DFT results

Q: What does HSE06 give for a (100)-oriented surface of Ba₂MgB₂S₆ (C2/m, No. 12) (5.0 Å thick layer)?
A: The computed bandgap energy is 3.14 eV.

Q: What does r2SCAN give for neutral Nb_Zr in ZrTiNbN₃ (I4mm, No. 107) (30-atom supercell, referenced to the pure elements)?
A: The E_f is 1.55 eV.

Q: What does PBEsol give for a neutral Ba vacancy in Na2Ba2UO2S4 (P-1) (44-atom cell)?
A: The computed width of the largest electronic gap close to EF is 1.199 eV and the computed HOMO-LUMO gap is 1.199 eV.

Q: What does r2SCAN give for a (112̄0)-oriented surface of HgZnSeTe (P3m1, No. 156) (4.3 Å thick layer)?
A: The mean NN distance is 2.525 Å, the slab thickness between the outermost nuclei is 3.065 Å and the shortest interatomic distance d_min is 2.374 Å.

Task: estimate the HSE06 result for TiMnRhSn (F4̄3m, No. 216).
Answer: computed width of the largest electronic gap close to EF 0.783 eV and computed HOMO-LUMO gap 0.783 eV

Task: estimate the LDA result for a thin (0001)-oriented layer of Ta₅Mo₂ (around 13 Å thick, {111} surface in the parent cubic setting).
Answer: vacuum work function 3.97 eV

Task: estimate the PBEsol result for neutral V_Si (next to 6 Ni and 3 Pt) in Pt₃Ni₅GeSi₃ (Pm, No. 6) (24-atom host supercell).
Answer: near-Fermi-level density of states (DOS, window half-width ≈ 0.4 eV) 0.519 states/eV per atom

Task: estimate the HSE06 result for a (010)-oriented surface of TaRuSi (P2₁/m, No. 11) (3.7 Å thick layer).
Answer: vacuum work function 4.45 eV

Q: What does HSE06 give for a (010)-oriented surface of ZnTiO₃ (Cmc2₁, No. 36) (13.7 Å thick layer)?
A: The E_vac − E_CBM is 3.05 eV.

Task: estimate the HSE06 result for Sc4InGeC2 (P-6m2).
Answer: near-Fermi-level density of states (DOS, window half-width ≈ 0.2 eV) 0.201 states/eV per atom

Task: estimate the HSE06 result for a (001)-oriented surface of ZrPdSb (Pnma, No. 62) (7.9 Å thick layer).
Answer: computed bandgap energy 0.00 eV

Task: estimate the HSE06 result for a (112̄0)-oriented surface of Nb₂Ru (P3̄m1, No. 164) (9.0 Å thick layer).
Answer: vacuum work function 4.48 eV

Q: What does PET-MAD-S 1.6 (machine-learned potential) give for As_Se in Cd₂SnS₂Se (P3m1, No. 156) (site fraction 1/4)?
A: The energy of substitution is 1.24 eV.

Q: What does PBEsol give for a neutral O vacancy (site 2 of 3) in ScMoO4F (C2/m) (28-atom cell, from the pure elements)?
A: The E_f is 5.44 eV.

Task: estimate the PET-OMAD-S (machine-learned potential) result for Ti2TaSi5Ge (P1).
Answer: B0 148 GPa

Task: estimate the PBEsol result for a thin (100)-oriented layer of CaFeC (ca. 12 Å thick, in the ordered crystal's own setting).
Answer: unit-cell edge length a 3.424 Å, unit cell dimension b 7.979 Å, mean NN distance 2.178 Å and geometric thickness (center to center of the outermost atoms) 10.30 Å

Q: What does r2SCAN+rVV10 give for Zr₂Ge (P4/nmm, No. 129) (remark: doubtful: it includes the strain energy of another functional's geometry)?
A: The E_f is -0.75 eV atom⁻¹.

Task: estimate the PBEsol result for LaUAs2 (P4/mmm).
Answer: elastic constant C12 104.4 GPa, elastic constant C13 11.51 GPa, elastic constant C33 229.0 GPa, elastic constant C44 27.41 GPa, maximum spin magnetic moment on a single atom 2.110 μ_B and isotropic Poisson ratio (VRH) 0.280

Q: What does r2SCAN give for Nb_Ti in TiPdGe (P31m, No. 157) (site fraction 1/9)?
A: The unit-cell edge length a is 6.583 Å, the unit-cell parameter c is 3.739 Å, the average nearest-neighbor distance at the 11-coordinate dopant site is 2.874 Å and the change in average atomic volume is 0.205 %.

Q: What does LDA give for a (100)-oriented surface of AgCd₂AlSe₄ (I4̄2m, No. 121) (6.0 Å thick layer)?
A: The computed Eg^dir is 1.196 eV.

Q: What does r2SCAN give for NaInSe₂ (R3̄m, No. 166)?
A: The directionally averaged hole effective mass (harmonic mean) is 0.618 m₀.

Task: estimate the HSE06 result for Cd substituting for Au in Ti3Co2Au3 (P-62m) (1 in 9).
Answer: near-Fermi-level density of states (DOS, window half-width ≈ 0.4 eV) 0.394 states/eV per atom

Q: What does HSE06 give for Co₄Fe₃Ni (P4̄m2, No. 115)?
A: The net magnetic moment μ is 2.06 μB/atom.

Task: estimate the HSE06 result for a thin (0001)-oriented layer of Au₂Ag₃ (parent-cubic {111} orientation, thickness of about 12 Å, with replacement of the outermost silver by lithium).
Answer: computed bandgap energy 0.00 eV